DFT results

bare Cu(111) slab, HfCl4 adsorbed on a full inhibitor layer of butylamine (bound by BuNH2 → C4H10N* + ½ H2; 6.1 per nm²), 1.48 nm² cell, gas at 10 Pa by transition-state theory on optB88-vdW//r²SCAN+rVV10 (remark: not checked against measurements; with estimated vibrations) -> log₁₀ of the equilibrium fractional surface coverage of the undissociated molecule at 250 °C, reactions excluded -9.5
the reaction (MeCp)* + O* → cyclo[C(CH2)CHCHCHCH]* + OH* on Ir(111) by rev-vdW-DF2 (remark: this method missed its lab check; the barrier may be too low, as DFT didn't follow the whole path) -> transition-state energy relative to the separately adsorbed reactants 1.10 eV
volume diffusion of C in BCC Nb by DFT (r2SCAN) (remark: this method missed its lab check) -> energy of substitutional C relative to the lowest-energy C configuration there 2.86 eV, energy of the C interstitial relative to the lowest-energy C configuration there 0.00 eV
an O vacancy holding one H in amorphous InGaZnO4, charge 0, with H bonded to Zn at 1.71 Å, In at 1.91 Å, and 2.50 Å from the nearest O by DFT (r2SCAN) (remark: a learned potential made the glass) -> net atomic charge of H from Bader analysis -0.46 e
BN (F-43m), La on B's site, neutral by hybrid DFT (HSE06) (remark: from a small supercell, whose images affect the defect strongly) -> nearest-neighbor La–N distance (4 N atoms) 2.03 Å, La–N stretching force constant for the 4 nearest N neighbors 23.8 eV/Å²
surface reaction Mo(OH)_ads → MoO_ads + H_ads on single-crystal Mo(321) by rev-vdW-DF2 -> breaking O-H bond distance at the TS 1.33 Å, magnitude of the imaginary frequency at the transition state in the rigid-slab approximation 1498 1/cm, total net Bader charge of the adsorbed species in the TS geometry -0.55 e, ZPE(TS) − ZPE(reactant state) -0.19 eV
In3Ir (Pnma), r2SCAN structure, axes c < a < b by HSE06 + Boltzmann transport with a constant mean free path (remark: the same calculation in r2SCAN missed its lab check) -> ordinary R_H (B ∥ a, B → 0, 295 K) -0.082 ×10⁻¹⁰ m³/C, low-field Hall coefficient R_0 for H ∥ b at T = 295 K 2.46 ×10⁻¹⁰ m³/C, low-field ordinary Hall coefficient R_H at 295 K for B ∥ c 3.94 ×10⁻¹⁰ m³/C, orientation-averaged normal Hall coefficient at 295 K (low field, negative for n-type conduction) 2.10 ×10⁻¹⁰ m³/C
zinc-blende InSb (F-43m), La_In defect by r²SCAN+rVV10 -> r_min(La–Sb), charge state q = 0 3.06 Å, distance of the La atom from the lattice site, charge 0 2.11 Å
bare W(110), reaction [C4H7O]* + HfI4 → I* + [C4H7O]HfI3* at a full inhibitor layer of butanal (bound by butanal → C4H7O* + ½ H2; 4.0 per nm²), 1.48 nm² cell by optB88-vdW//r²SCAN+rVV10 (remark: not checked against measurements; the top may be a constrained point on the way into the layer) -> energy of the transition state with respect to the separated reactants -0.25 eV
the aqueous cleavage of the Si-N bond of Si(OH)3-NHSiH3 (a cluster model of silicon nitride) by water (helped by NH3), 3 further explicit waters, etchant at 1 mol/L, associative path by PBE0-D3(BJ)/SMD//B3LYP-D4 (remark: this method missed its lab check) -> product-complex free energy at 25 °C, referenced to the free reactants -20.8 kJ/mol
short-circuited TiN(111)/Pca2_1-Hf0.5Zr0.5O2(001)/TiN(111) heterostructure with each electrode terminated by its Ti plane, 8 cation planes thick, ordered alloy, rock-salt TiN strained to fit the film, abrupt single-domain model, polarization counted from cubic fluorite, with 1/2 O removed for each outermost cation at its top interface, polarized toward the top interface by spin-polarized r²SCAN+rVV10 on geometries relaxed without spin (remark: the same calculation in HSE06 missed its lab check; the film became distorted at an interface) -> Schottky barrier for electrons Φ_Bn (P away from the contact) 0.80 eV, electron Schottky barrier height with polarization pointing toward the interface 0.63 eV, hole Schottky barrier height with polarization pointing away from the interface 3.79 eV, E_F − E_V at the interface that the polarisation points towards 3.96 eV
elementary step Al(CH3)3* + * → Al(CH3)2* + CH3* on Al-terminated RuAl(100) by r²SCAN+rVV10//rev-vdW-DF2 (remark: this method puts whole depositions too far uphill) -> reaction energy at infinite separation of the adsorbed species 0.63 eV
the gas-phase reaction P(OEt)3 → P(OH)(OEt)2 + C2H4 by r²SCAN-D4//PBE0-D3(BJ) (remark: not checked against measurements) -> reaction enthalpy change, ΔH_rxn (298 K) 67.2 kJ/mol
subsurface interstitial O under the Al/Ni-terminated NiAl(110) surface, the most weakly bound atom of an adsorbed layer of 5.7 O atoms/nm² (4 per cell), with the others left on the surface, most stable site up to 2.15 Å deep by rev-vdW-DF2 (remark: this method missed its lab check on pure metals; reference state: metastable, as a structure with another adatom moved lies lower) -> ΔE vs. O(ads) 1.31 eV
an isolated pair of neutral Ar and Hf atoms, lowest electronic state found, spin-unrestricted by scalar-relativistic r²SCAN -> S² expectation value at an internuclear distance of 2.2 Å 2.21, S² expectation value at an internuclear distance of 2.4 Å 2.21, S² expectation value at an internuclear distance of 2.6 Å 2.10, S² expectation value at an internuclear distance of 2.8 Å 2.11, S² expectation value at an internuclear distance of 3 Å 2.12, S² expectation value at an internuclear distance of 3.25 Å 2.12
amorphous In-Ga-Zn oxide (In:Ga:Zn = 2:1:2), In atom (neighbours O at 2.04, 2.07, 2.09, 2.13 and 2.39 Å; nearest metal Zn at 3.04 Å; 4.72 Å from the defect) at an O vacancy (charge +1; the missing O was bonded to 1 In and 2 Ga; nearest metals Ga at 1.6 Å, Ga at 2.0 Å, In at 2.5 Å, Zn at 3.4 Å and Zn at 3.5 Å) by HSE06 on r²SCAN geometries (remark: a learned potential made the glass; the structure isn't a minimum in HSE06; it may ionize in a larger cell; this form is never the stable one in HSE06) -> s-orbital spin population in the atom's PAW sphere 0.001 electrons, n_p↑ − n_p↓ within the atomic PAW sphere 0.000 electrons, on-site d spin population (PAW sphere) 0.000 electrons
CoSi (P213), free-standing [111] NW (diameter 0.98 nm), 54 atoms per repeat, as Co27Si27 by PBEsol on rescaled r²SCAN geometries (remark: partly reconstructed from the ideal cut) -> maximum magnetic moment per atomic site 1.13 μB, algebraically smallest magnetic moment on any atom (largest moment defined as positive) -0.03 μB, sum of local magnetic moments per 54-atom cell 8.48 μB
SiHI3 on δ-Ni2Si(100), Ni-terminated, in the b < a < c axis setting by r²SCAN+rVV10//rev-vdW-DF2 (remark: the same calculation in rev-vdW-DF2 missed its lab check on binding energies; some starts fell apart, so it may be short-lived) -> harmonic free energy of adsorption at 10 Pa and 200 °C -1.30 eV, harmonic free energy of adsorption at 10 Pa and 300 °C -1.03 eV, harmonic free energy of adsorption at 10 Pa and 400 °C -0.77 eV
the reaction Mo(N(CH3)2)* + H* → Mo* + HN(CH3)2* on Si-terminated tetragonal MoSi2(112) by harmonic transition-state theory on rev-vdW-DF2 (remark: this method missed its lab check on barriers; the saddle is only one stage's, and another may be higher; DFT didn't follow the whole path) -> log10 of the forward reaction rate per site in s⁻¹ at unit coverages and 200 °C -3.2, log10 of the forward reaction rate per site in s⁻¹ at unit coverages and 300 °C -0.2, log10 of the forward reaction rate per site in s⁻¹ at unit coverages and 400 °C 1.9, log10 of the reverse rate constant in s⁻¹ at 300 °C, per site at unit coverages 6.6
first transition state in the aqueous cleavage of the Si-O bond of Si(OH)3-OAl(OH)2(H2O) (a cluster model of a silicate of Al) by HF with H3O⁺, 3 further explicit waters, etchant at 1 mol/L, its parts already together, associative path; at this point: Si-F forms by ωB97M-V/SMD//B3LYP-D4 -> Si-O Wiberg bond order (bond to the leaving group) 0.78, central Si atomic charge (IAO) 1.91 e, charge of the departing O atom in the intrinsic atomic orbital basis -1.07 e, bond order (Wiberg) of the nascent Si–F bond 0.23
SrHfO3 in its perovskite form, (111) film at +2% biaxial strain, space group P21/c by r²SCAN+rVV10 (remark: not checked against measurements) -> ⟨Sr–X⟩ bond length 2.718 Å, smallest nearest-neighbor distance around Sr 2.544 Å, effective coordination number of Sr 8.4, greatest distance of any Sr atom from its ideal site 0.18 Å, ⟨Hf–X⟩ bond length 2.092 Å, smallest nearest-neighbor distance around Hf 2.086 Å
amorphous multicomponent oxide with In, Ga and Zn cations in a mole ratio of 3:1:2, O atom (bonded to 3 In and 1 Zn; 2.89 Å from the defect) at an O vacancy holding one H (charge -1; as H on metal; the missing O was bonded to 3 In; nearest metals In at 1.5 Å, In at 2.2 Å, Ga at 2.5 Å, In at 2.7 Å and In at 3.5 Å) by HSE06 on r²SCAN geometries (remark: such values missed their lab check; a learned potential made the glass; it may ionize in a larger cell; metals trap two of the electrons, and in HSE06 such forms are almost never as stable as charge +1; includes a lasting rearrangement of the glass) -> ¹⁷O quadrupole coupling constant (C_Q) 2.01 MHz
non-crystalline GeSe2, reaction Se-Se + HF → Se-F + H-Se of one molecule with one Se-Se bond, at one 2.36 Å bond picked as typical, with the attacked Se bonded to 1 Se and 1 Ge, and the leaving Se to 1 Ge and 1 Se at an angle of 98° to the bond by PBE0-D3(BJ) on r²SCAN+rVV10 geometries (remark: the same calculation in r2SCAN+rVV10 missed its lab check on reaction energies; a learned potential made the glass; the attacked bond doesn't fully break) -> ΔE_rxn (vs. free molecule + empty glass, negative = favourable) 1.31 eV
the aqueous cleavage of the Ge-Sn bond of GeH2(OH)-SnH3 (a cluster model of GeSn) by water, 3 further explicit waters, in pure water, direct path with no adduct by LC-ωPBE-D3(BJ)/SMD//B3LYP-D4 (remark: this method missed its lab check) -> effective activation Gibbs energy at 25 °C (maximum rise above the lowest preceding minimum, reactants included) 132.6 kJ/mol, log10 of the per-bond transition state theory rate in s⁻¹ at 25 °C in pure H2O -10.4
GeCl4 adsorption complex on clean Ru(0001), coverage 0.99 per nm², reacted: split into GeCl (on Ru) and 3 × Cl (on Ru), 3 Ge-Cl bonds opened by r²SCAN+rVV10 -> net Bader charge on the adsorbate's original atoms -1.35 e, adsorption-induced work function change 0.18 eV
HF2⁻-induced Si–O scission of SiF3-OSi(NH2)3 (SiON cluster model) in water, 3 further explicit waters, etchant at 1 mol/L, a second alternative to the lowest path found, associative path by PBE0-D3(BJ)/SMD//B3LYP-D4 (remark: this method missed its lab check; rough, as a constrained structure stands in for a saddle) -> effective activation Gibbs energy at 25 °C (maximum rise above the lowest preceding minimum, reactants included) 60.3 kJ/mol
originally adsorbate-free diamond(100) with rows of non-buckled dimers in 2×1 order, with 4.0 F nm⁻² added by adsorption, reaction F(g) → F(surface), 1.01 nm² cell by HSE06//r²SCAN+rVV10 (remark: r2SCAN+rVV10 missed its lab check on metals; r2SCAN+rVV10's magnetism here may be an artefact) -> cumulative average reaction energy up to this coverage, starting from zero -4.70 eV
Si2Cl6(a) → SiCl2SiCl3(a) + Cl(a) on the Si-terminated (10-12) face of NbSi2 by rev-vdW-DF2 -> breaking Si-Cl bond distance at the TS 2.21 Å, magnitude of the imaginary frequency at the transition state in the rigid-slab approximation 37 1/cm, total net Bader charge of the adsorbed species in the TS geometry -0.37 e, ZPE(TS) − ZPE(reactant state) -0.02 eV
scandium on Al sites in the Al3Sc(111) / N-terminated TiN(111) coincidence interface, substituting on the most open Al site, one antisite atom per 0.87 nm², matched at 1:4 surface cells, rotated by 0°, TiN strained by -3.4% and -3.4% by DFT (r2SCAN) (remark: not checked against measurements; an idealized interface, with no sites tried inside the TiN) -> solute binding energy relative to a substitutional site in bulk Al3Sc, negative if bound 0.02 eV
RhCl(CO)2* fragmentation step giving RhCl(CO)* + CO* on an Rh(111) slab by harmonic transition-state theory on rev-vdW-DF2 (remark: this method missed its lab check on barriers) -> log10(k_f/s⁻¹) at 200 °C 10.1, log10(k_f/s⁻¹) at 300 °C 10.6, log10(k_f/s⁻¹) at 400 °C 11.0, log10 of the reverse rate constant in s⁻¹ at 300 °C, per site at unit coverages 7.2, log10 of the reactive sticking coefficient at 300 °C 0.0
gas-phase negative ion formation via e⁻ + SeO2Br → SeOBr⁻ + O by B2GP-PLYP-D3(BJ)//ωB97X-D3(BJ) (remark: not checked against measurements; a ground state's spin is unsure) -> 0 K thermochemical threshold energy 0.14 eV
amorphous multicomponent oxide with In, Ga and Zn cations in a mole ratio of 1:4:1, Ga atom (bonded to 4 O; 3.53 Å from the defect) at an O vacancy holding one H (charge +1; as H on metal; the missing O was bonded to 1 In and 2 Ga; nearest metals Ga at 1.9 Å, In at 2.5 Å, Ga at 2.9 Å, Ga at 2.9 Å and Ga at 3.3 Å) by DFT (r2SCAN) (remark: such values missed their lab check; a learned potential made the glass) -> ⁷¹Ga C_Q 21.2 MHz, EFG tensor asymmetry 0.15